1. ligand-exchange equilibrium [TaO(OH)3(H2O)2] + C3H7NO2 ⇌ [Ta(C3H7NO2)(OH)5] + H2O in water, ligand, in any protonation state: β-alaninate: r²SCAN-D4/SMD//B3LYP-D4 with 12 explicit outer waters (remark: not checked against measurements, and ωB97M-V/SMD's mean absolute error on binding constants is 1.8 log units) logarithm of the equilibrium constant (log_10 K) at 25 °C 2.0
2. one W atom on a free-standing 1H-WSe2 sheet with an O impurity on one Se site of the upper surface: rev-vdW-DF2 on r²SCAN+rVV10 geometries (remark: the same calculation in r2SCAN+rVV10 missed its lab check; a lower state that displaces an atom of the sheet isn't counted) depth of the deepest binding site below the free-atom energy (positive if bound) 3.85 eV, lowest-energy-site energy with respect to an adatom on the pristine monolayer -2.53 eV
3. the gas-phase abstraction Rh(MeCp)(chd) + H → Rh(cyclo[C(CH2)CHCHCHCH])(chd) + H2, chd: 1,3-cyclohexadiene: ωB97M-V//ωB97X-D3(BJ) Eckart tunneling coefficient of the highest-lying transition state at 100 °C 4.2, Eckart tunneling coefficient of the highest-lying transition state at 200 °C 2.4, Eckart tunneling coefficient of the highest-lying transition state at 300 °C 1.8, Eckart tunneling coefficient of the highest-lying transition state at 400 °C 1.5
4. π-Al9FeMg3Si5, r2SCAN lattice parameters and atomic positions: HSE06 + Boltzmann transport with a constant relaxation time (remark: the same calculation in r2SCAN missed its lab check on Hall coefficients for a constant mean free path) ordinary Hall coefficient R_0 at 295 K in a weak field parallel to a (negative for electron-like carriers) 2.77 ×10⁻¹⁰ m³/C, normal Hall coefficient at 295 K in a weak magnetic field parallel to c (negative for n-type conduction) -10.4 ×10⁻¹⁰ m³/C, orientationally averaged weak-field ordinary Hall coefficient at 295 K -1.63 ×10⁻¹⁰ m³/C
5. the gas-phase reaction SbH3 + NH3 → SbH2(NH2) + H2: ωB97M-V//PBE0-D3(BJ) (remark: not checked against measurements; the barrier from the reactants' complex may be much higher) one-step enthalpic barrier at 298 K, measured from the isolated reactants 186.1 kJ/mol, single-step Gibbs energy of the transition state relative to separated reactants at 298 K and 1 bar 226 kJ/mol, single-step Gibbs energy of the transition state relative to separated reactants at 500 K and 1 bar 252 kJ/mol, single-step Gibbs energy of the transition state relative to separated reactants at 700 K and 1 bar 278 kJ/mol
6. interstitial F in a stack of orthorhombic Hf0.5Zr0.5O2 between TiN(111) electrodes with 5.6 more O per nm², 2.1 angstrom from the electrode's outer atomic plane at interface no. 2, 6.3×10¹³ per square centimetre: DFT-PBEsol (remark: one site in one model) number of electrons transferred from the defect to the electrode (Bader) -0.28, fluorine Bader charge -0.77 e
7. B at the Σ17 (530)[001] symmetric tilt grain boundary in bcc Mo, most stable site, one solute atom per 0.87 nm²: DFT-r2SCAN shortest B-Mo distance from the solute 2.19 Å, atoms-in-molecules (AIM) charge of the B solute atom -1.07 e, Voronoi atomic volume of segregated B 11.0 Å3
8. wurtzite Ga0.75Sc0.25N with compensating vacancies on 4.17% of the cation sites and compensating vacancies on 4.17% of the N sites, stress-free, one quasi-random Ga34Sc12N46 cell: DFT-r2SCAN (remark: not checked against measurements) clamped static relative permittivity perpendicular to the c axis 11.53, c-axis static dielectric constant, strain-clamped 13.34
9. gas-phase dissociative ionization e⁻ + BMeBr → BBr + CH3⁺ + 2 e⁻: ωB97M-V//ωB97X-D3(BJ) (remark: not checked against measurements) thermochemical onset at 0 K 12.53 eV
10. a-GaZnO (Ga:Zn = 1:2), O atom (of those within 4 Å) whose 1s level changes most at an O vacancy (charge 0): HSE06 on r²SCAN geometries (remark: such values missed their lab check; a learned potential made the glass; some sites include a lasting rearrangement of the glass) 7-site mean of the magnitude of C_Q = eQV_zz/h for O-17 4.04 MHz, smallest absolute ¹⁷O NQCC (C_Q) of 7 oxygen sites 2.72 MHz, largest absolute ¹⁷O NQCC (C_Q) of 7 oxygen sites 5.86 MHz, ¹⁷O NQCC (C_Q) magnitude scatter (1σ, N = 7 sites) 1.10 MHz
11. Si3N4(0001) (β phase, NH2: 6.0 nm⁻², NH: 6.0 nm⁻²), Cl atom (in Cl2H3HfN2; bonded to Hf; accepting an H bond from N; one of 2 alike) of the adsorbed product of the step N-HfCl3* + N2H4 → N-HfCl2(NHNH2)* + HCl (earlier: HfCl4 binds at N-H and loses Cl as HCl), at a coverage of 0.67/nm²: r²SCAN ΔSCF on r²SCAN+rVV10 geometries (remark: not checked against measurements; the product may have lower forms) Cl 2p3/2 binding energy shift relative to Cl bonded to Hf in gas-phase HfCl4 -4.09 eV, Cl 2p3/2 CLS in the initial-state approximation, relative to Cl bonded to Hf in isolated HfCl4 molecules -3.10 eV, final-state term of ΔBE(Cl 2p3/2) vs. gas-phase HfCl4 (reference Cl bonded to Hf) -0.99 eV
12. SiH2Cl2 adsorbed on the clean, buckled-dimer Si(100)-p(2×2) surface, coverage 0.85 per nm², reacted: split into SiH2Cl (on Si) and Cl (on Si), 1 Si-Cl bond opened: r²SCAN+rVV10 (remark: this method missed its lab check; other products may be lower) energy of reactive adsorption from the gas phase, negative for exothermic adsorption -2.38 eV
13. ZrN in Fm-3m, neutral Zr vacancy, rich limits set by the pure elements or spontaneous vacancies, ignoring other compounds: optB86b-vdW on r²SCAN geometries (remark: not checked against measurements) formation energy in the Zr-rich limit 2.82 eV, formation energy in the N-rich limit 0.00 eV
14. wurtzite AlN with 33.3% In on the cation sublattice, (0001) film, +2% biaxial strain, one Al32In16N48 SQS, single-domain: r²SCAN+rVV10 (remark: this method missed its lab check) d33,f along the film normal 5.80 pm/V
15. atomic Cl adsorbed on hydroxylated bixbyite In2O3(111), with 3.4 bridging OH per nm², surface coverage 0.56 /nm²: r²SCAN+rVV10 (remark: a self-trapped state could be lower; the gap nearly closes, so it's sensitive to the cell and method) shortest bond from adsorbate Cl to surface In 2.87 Å
16. (001)-oriented polar orthorhombic Hf0.5Zr0.5O2 (space group Pca2_1) between short-circuited titanium-terminated TiN(111) electrodes, 8 cation planes thick, ordered alloy, rock-salt TiN strained to fit the film, abrupt single-domain model, polarization counted from cubic fluorite, with 1 O removed for each outermost cation at its top interface, polarized away from the top interface: r²SCAN+rVV10 (remark: not checked against measurements; the film became distorted at an interface) out-of-plane internal field E_int in the film (positive if parallel to the polarization) -3.3 MV/cm